Calculated properties

polar o-ZrO2 with 6.25% of the cations replaced by Si, (111) film with εxx = εyy = -2% in the film plane, one Zr30Si2O64 SQS supercell, homogeneous reversal via space group Pbcm, O atoms traversing the cation planes; r2SCAN+rVV10 (remark: the polar phase is strongly distorted); average anion displacement during polarization switching, measured against the cations: 0.847 angstrom; path-averaged effective charge of an anion: -2.02 e
polar orthorhombic (Pca21) Hf0.5Zr0.5O2 with Bi on 12.5% of the cation sites and compensating vacancies on 3.12% of the O sites, stress-free, one quasi-random Hf14Zr14Bi4O62 cell, uniform polarization reversal with the polar and spacer layers swapping roles; r2SCAN+rVV10; average anion displacement during polarization switching, measured against the cations: 0.462 angstrom; path-averaged effective charge of an anion: -1.92 e
Hf0.25Zr0.75O2 in the polar orthorhombic Pca2_1 phase, zero external stress, single Zr24Hf8O64 SQS cell, concerted ferroelectric switching via tetragonal geometry; r2SCAN+rVV10; average anion displacement during polarization switching, measured against the cations: 0.575 angstrom; path-averaged effective charge of an anion: -1.96 e
La- and Ta-codoped o-HfO2 (Pca2₁), La at 6.25% and Ta at 6.25% of the cation sublattice, stress-free, one Hf28La2Ta2O64 SQS, homogeneous ferroelectric reversal, oxygen shifting across the cation planes via the Pbcm phase; r2SCAN+rVV10; average anion displacement during polarization switching, measured against the cations: 0.705 angstrom; path-averaged effective charge of an anion: -2.04 e
gadolinium-doped ZrO2 in the polar Pca2_1 phase, Gd on 6.25% of cation sites with compensating V_O on 1.56% of O sites, (001) film with εxx = εyy = -3% in the film plane, one Zr30Gd2O63 SQS supercell, homogeneous reversal via space group Pbcm, O atoms traversing the cation planes; r2SCAN+rVV10; average anion displacement during polarization switching, measured against the cations: 0.754 angstrom; path-averaged effective charge of an anion: -1.92 e
Mg and Ta co-doped wurtzite AlN (16.7% and 8.33% of cation sites, respectively), (0001) film, -3% biaxial strain, Al36Mg8Ta4N48 SQS cell, homogeneous polarization switching via the h-BN-like structure; r2SCAN+rVV10; average anion displacement during polarization switching, measured against the cations: 1.288 angstrom; path-averaged effective charge of an anion: -2.92 e
polar orthorhombic (Pca21) Hf0.5Zr0.5O2 with Sn on 12.5% of the cation sites, stress-free, one quasi-random Hf14Zr14Sn4O64 cell, uniform polarization reversal through the tetragonal structure; r2SCAN+rVV10 (remark: the tetragonal structure is no minimum here, so the path may pass by others); average anion displacement during polarization switching, measured against the cations: 0.544 angstrom; path-averaged effective charge of an anion: -1.93 e
Lu- and Ta-codoped o-ZrO2 (Pca2₁), Lu at 12.5% and Ta at 12.5% of the cation sublattice, stress-free, one Zr24Lu4Ta4O64 SQS, homogeneous ferroelectric reversal, oxygen shifting across the cation planes via the Pbcm phase; r2SCAN+rVV10; average anion displacement during polarization switching, measured against the cations: 0.697 angstrom; path-averaged effective charge of an anion: -2.02 e
polar orthorhombic (Pca21) HfO2 with Al on 3.12% of the cation sites and F on 1.56% of the anion sites, stress-free, one quasi-random Hf31AlO63F cell, uniform polarization reversal through the tetragonal structure; r2SCAN+rVV10 (remark: the tetragonal structure is distorted); average anion displacement during polarization switching, measured against the cations: 0.548 angstrom; path-averaged effective charge of an anion: -1.91 e
barium-doped HfO2 in the polar Pca2_1 phase, Ba on 3.12% of cation sites with compensating V_O on 1.56% of O sites, uniform switching with polar-spacer interchange, (001) film, ε_biax = -1%, one quasirandom Hf31BaO63 cell; r2SCAN+rVV10; average anion displacement during polarization switching, measured against the cations: 0.552 angstrom; path-averaged effective charge of an anion: -1.98 e
polar o-HfO2 with 6.25% of the cations replaced by Ti, (111) film with εxx = εyy = 0% in the film plane, one Hf30Ti2O64 SQS supercell, homogeneous reversal via space group Pbcm, O atoms traversing the cation planes; r2SCAN+rVV10; average anion displacement during polarization switching, measured against the cations: 0.691 angstrom; path-averaged effective charge of an anion: -2.04 e
Pca2_1 HfO2:Ce (6.25% of cation sites) with the dopants placed in successive adjacent cation planes perpendicular to the polar phase's c axis, zero stress, Hf30Ce2O64 supercell, homogeneous switching via Pbcm with O atoms crossing the cation planes; r2SCAN+rVV10; average anion displacement during polarization switching, measured against the cations: 0.708 angstrom; path-averaged effective charge of an anion: -2.05 e
aluminum-doped ZrO2 in the polar Pca2_1 phase, Al on 6.25% of cation sites with compensating V_O on 1.56% of O sites, uniform switching with polar-spacer interchange, (111) film, ε_biax = -1%, one quasirandom Zr30Al2O63 cell; r2SCAN+rVV10 (remark: the polar phase is strongly distorted); average anion displacement during polarization switching, measured against the cations: 0.410 angstrom; path-averaged effective charge of an anion: -1.97 e
yttrium-doped Hf0.5Zr0.5O2 in the polar Pca2_1 phase, Y on 6.25% of cation sites with compensating V_O on 1.56% of O sites, uniform switching with polar-spacer interchange, (111) film, ε_biax = -2%, one quasirandom Hf15Zr15Y2O63 cell; r2SCAN+rVV10; average anion displacement during polarization switching, measured against the cations: 0.561 angstrom; path-averaged effective charge of an anion: -1.97 e
gallium-doped Hf0.5Zr0.5O2 in the polar Pca2_1 phase, Ga on 6.25% of cation sites with compensating V_O on 1.56% of O sites, uniform switching with polar-spacer interchange, (001) film, ε_biax = -3%, one quasirandom Hf15Zr15Ga2O63 cell; r2SCAN+rVV10; average anion displacement during polarization switching, measured against the cations: 0.537 angstrom; path-averaged effective charge of an anion: -2.07 e
wurtzite GaN with Mg on 16.7% of the cation sites and Nb on 8.33% of the cation sites, stress-free, one quasi-random Ga36Mg8Nb4N48 cell, uniform polarization reversal through the layered hexagonal structure; r2SCAN+rVV10; average anion displacement during polarization switching, measured against the cations: 1.258 angstrom; path-averaged effective charge of an anion: -3.01 e
Y- and Nb-codoped o-ZrO2 (Pca2₁), Y at 3.12% and Nb at 3.12% of the cation sublattice, stress-free, one Zr30YNbO64 SQS, homogeneous ferroelectric reversal, oxygen shifting across the cation planes via the Pbcm phase; r2SCAN+rVV10; average anion displacement during polarization switching, measured against the cations: 0.699 angstrom; path-averaged effective charge of an anion: -2.02 e
La-doped wurtzite Al0.67Sc0.33N with La on 16.7% of cation sites, (0001) film, -2% biaxial strain, Al24Sc16La8N48 SQS cell, homogeneous polarization switching via the h-BN-like structure; r2SCAN+rVV10; average anion displacement during polarization switching, measured against the cations: 1.165 angstrom; path-averaged effective charge of an anion: -2.94 e
orthorhombic Pca2_1 Hf0.5Zr0.5O2 with La and Ti on 6.25% and 3.12% of the cation sites and compensating V_O on 1.56% of the O sites, at zero stress, one Zr15Hf14La2TiO63 SQS realization, spatially uniform switching, roles of polar and spacer layers exchanged; r2SCAN+rVV10; average anion displacement during polarization switching, measured against the cations: 0.531 angstrom; path-averaged effective charge of an anion: -1.96 e
polar o-Hf0.5Zr0.5O2 with 6.25% of the cations replaced by Ce, uniform switching with polar-spacer interchange, (111) film, ε_biax = -3%, one quasirandom Hf15Zr15Ce2O64 cell; r2SCAN+rVV10; average anion displacement during polarization switching, measured against the cations: 0.572 angstrom; path-averaged effective charge of an anion: -1.96 e
polar orthorhombic (Pca21) HfO2, (011) film at -3% biaxial strain, uniform polarization reversal with oxygen crossing the cation planes, through Pbcm; r2SCAN+rVV10; average anion displacement during polarization switching, measured against the cations: 0.654 angstrom; path-averaged effective charge of an anion: -2.01 e
Al- and Ta-codoped o-HfO2 (Pca2₁), Al at 12.5% and Ta at 12.5% of the cation sublattice, at zero stress, one Hf24Al4Ta4O64 SQS realization, spatially uniform switching, roles of polar and spacer layers exchanged; r2SCAN+rVV10; average anion displacement during polarization switching, measured against the cations: 0.393 angstrom; path-averaged effective charge of an anion: -1.90 e
nickel-doped HfO2 in the polar Pca2_1 phase, Ni on 9.38% of cation sites with compensating V_O on 4.69% of O sites, zero external stress, single Hf29Ni3O61 SQS cell, concerted ferroelectric switching via tetragonal geometry; r2SCAN+rVV10 (remark: an electronic state is unsure); average anion displacement during polarization switching, measured against the cations: 0.480 angstrom; path-averaged effective charge of an anion: -1.96 e
La- and Ta-codoped o-HfO2 (Pca2₁), La at 3.12% and Ta at 3.12% of the cation sublattice, stress-free, one Hf30LaTaO64 SQS, homogeneous ferroelectric reversal, oxygen shifting across the cation planes via the Pbcm phase; r2SCAN+rVV10; average anion displacement during polarization switching, measured against the cations: 0.695 angstrom; path-averaged effective charge of an anion: -2.04 e
Lu-doped wurtzite Ga0.75Sc0.25N with Lu on 12.5% of cation sites, zero stress, single Ga30Sc12Lu6N48 SQS, homogeneous polarization switching via the nonpolar h-BN-like phase; r2SCAN+rVV10; average anion displacement during polarization switching, measured against the cations: 1.126 angstrom; path-averaged effective charge of an anion: -3.04 e
orthorhombic Pca2_1 ZrO2:Y (6.25% of cation sites) with compensating vacancies on 1.56% and additional uncompensated vacancies on 1.56% of the O sites, at zero stress, one Zr30Y2O62 SQS realization, spatially uniform switching, roles of polar and spacer layers exchanged; r2SCAN+rVV10; average anion displacement during polarization switching, measured against the cations: 0.540 angstrom; path-averaged effective charge of an anion: -2.10 e
wurtzite AlN with Zr on 18.8% of the cation sites and compensating vacancies on 6.25% of the cation sites, stress-free, one quasi-random Al36Zr9N48 cell, uniform polarization reversal through the layered hexagonal structure; r2SCAN+rVV10; average anion displacement during polarization switching, measured against the cations: 1.031 angstrom; path-averaged effective charge of an anion: -2.95 e
Lu-doped wurtzite AlN with Lu on 33.3% of cation sites, (0001) film, +1% biaxial strain, Al32Lu16N48 SQS cell, homogeneous polarization switching via the h-BN-like structure; r2SCAN+rVV10; average anion displacement during polarization switching, measured against the cations: 1.035 angstrom; path-averaged effective charge of an anion: -3.04 e
Ge-doped polar orthorhombic (Pca2_1) Hf0.5Zr0.5O2 with Ge on 6.25% of the cation sites and uncompensated vacancies on 1.56% of the O sites, stress-free, one Hf15Zr15Ge2O63 SQS, homogeneous ferroelectric reversal, oxygen shifting across the cation planes via the Pbcm phase; r2SCAN+rVV10; average anion displacement during polarization switching, measured against the cations: 0.750 angstrom; path-averaged effective charge of an anion: -2.06 e
cadmium-doped HfO2 in the polar Pca2_1 phase, Cd on 3.12% of cation sites with compensating V_O on 1.56% of O sites, at zero stress, one Hf31CdO63 SQS realization, spatially uniform switching, roles of polar and spacer layers exchanged; r2SCAN+rVV10; average anion displacement during polarization switching, measured against the cations: 0.553 angstrom; path-averaged effective charge of an anion: -1.95 e
polar orthorhombic (Pca21) Hf0.5Zr0.5O2 with Ge on 9.38% of the cation sites, stress-free, one quasi-random Zr15Hf14Ge3O64 cell, uniform polarization reversal through the tetragonal structure; r2SCAN+rVV10; average anion displacement during polarization switching, measured against the cations: 0.431 angstrom; path-averaged effective charge of an anion: -1.93 e
wurtzite GaN with Ca on 4.17% of the cation sites and Hf on 4.17% of the cation sites, stress-free, one quasi-random Ga44Ca2Hf2N48 cell, uniform polarization reversal through the layered hexagonal structure; r2SCAN+rVV10; average anion displacement during polarization switching, measured against the cations: 1.264 angstrom; path-averaged effective charge of an anion: -2.98 e